Computed values

crystal; case; method; remark; result
amorphous In-Ga-O with In:Ga = 1:1; O atom (of those within 4 Å) whose 1s level changes most at an O vacancy (charge 0); r2SCAN with a full core hole; "such values missed their lab check; a learned potential made the glass; some sites may ionize in a larger cell; some sites aren't minima in HSE06; some sites include a lasting rearrangement of the glass"; "E_centroid (O K-edge XAS, 528–548 eV, 1 eV broadening, calibrated to expt. ZnO peak, avg. of the 3 sites bonded to 3 In + 1 Ga) 538.29 eV; E_centroid (O K-edge XAS, 528–548 eV, 1 eV broadening, calibrated to expt. ZnO peak, avg. of the 5 sites bonded to 1 In + 2 Ga) 539.01 eV; avg. O K-edge XAS ΔE_onset (32 sites, ref. same atom without defect) -0.30 eV; change in onset energy of an atom's O K-edge absorption on introducing the defect, lowest of 32 sites -1.14 eV; shift of the O K-edge absorption threshold with respect to the same atom in the absence of the defect, maximum across 32 sites 0.45 eV; spread (1 s.d.) of the X-ray absorption onset shift at the oxygen K edge among 32 sites 0.32 eV"
amorphous multicomponent oxide with In, Ga and Zn cations in a mole ratio of 3:1:2; hydroxyl's O at interstitial H (charge +1); LAK with a full core hole on r2SCAN geometries; "such values missed their lab check; a learned potential made the glass; some sites aren't minima in HSE06; some sites include a lasting rearrangement of the glass"; "E_centroid (O K-edge XAS, 528–548 eV, 1 eV broadening, calibrated to expt. ZnO peak, avg. of the 9 sites bonded to 2 In + 1 Zn) 539.33 eV; O K-edge NEXAFS centroid position (528 to 548 eV, broadened by 1 eV, energy axis calibrated on the experimental ZnO peak, mean of the 6 absorbing sites with a first coordination shell of 3 In) 539.10 eV; avg. O K-edge XAS ΔE_onset (29 sites, ref. same atom without defect) 2.04 eV; change in onset energy of an atom's O K-edge absorption on introducing the defect, lowest of 29 sites 0.94 eV; shift of the O K-edge absorption threshold with respect to the same atom in the absence of the defect, maximum across 29 sites 3.10 eV; spread (1 s.d.) of the X-ray absorption onset shift at the oxygen K edge among 29 sites 0.44 eV"
amorphous multicomponent oxide with In, Ga and Zn cations in a mole ratio of 5:1:3; O atom (of those within 4 Å) whose 1s level changes most at an O vacancy (charge +2); LAK with a full core hole on r2SCAN geometries; "such values missed their lab check; a learned potential made the glass; some sites aren't minima in HSE06; some sites include a lasting rearrangement of the glass"; "center of gravity of the O K-edge absorption from 528 to 548 eV (mean of 27 sites, 1 eV broadening, energy scale calibrated to the measured ZnO peak) 538.33 eV; normalized first moment of the O K-edge XAS over 528–548 eV (1 eV broadening, energy axis aligned to the experimental ZnO peak, lowest of 27 sites) 537.86 eV; centroid energy E_c of the O K-edge X-ray absorption spectrum (integration window 528–548 eV, 1 eV broadening, measured ZnO peak as energy calibrant, largest value for 27 sites) 538.72 eV; 1σ width of the distribution of O K-edge spectral centroids over 27 absorbing sites 0.23 eV; E_centroid (O K-edge XAS, 528–548 eV, 1 eV broadening, calibrated to expt. ZnO peak, avg. of the 6 sites bonded to 2 In + 2 Zn) 538.29 eV; E_centroid (O K-edge XAS, 528–548 eV, 1 eV broadening, calibrated to expt. ZnO peak, avg. of the 5 sites bonded to 3 In + 1 Zn) 538.17 eV"
amorphous In-Zn-O with In:Zn = 1:1; O atom (of those within 4 Å) whose 1s level changes most at an O vacancy (charge 0); r2SCAN with a full core hole; "such values missed their lab check; a learned potential made the glass; some sites may ionize in a larger cell; some sites aren't minima in HSE06; some sites include a lasting rearrangement of the glass"; "E_centroid (O K-edge XAS, 528–548 eV, 1 eV broadening, calibrated to expt. ZnO peak, avg. of the 3 sites bonded to 3 In + 1 Zn) 538.46 eV; E_centroid (O K-edge XAS, 528–548 eV, 1 eV broadening, calibrated to expt. ZnO peak, avg. of the 7 sites bonded to 1 In + 3 Zn) 538.51 eV; avg. O K-edge XAS ΔE_onset (25 sites, ref. same atom without defect) -0.21 eV; change in onset energy of an atom's O K-edge absorption on introducing the defect, lowest of 25 sites -0.74 eV; shift of the O K-edge absorption threshold with respect to the same atom in the absence of the defect, maximum across 25 sites 0.33 eV; spread (1 s.d.) of the X-ray absorption onset shift at the oxygen K edge among 25 sites 0.25 eV"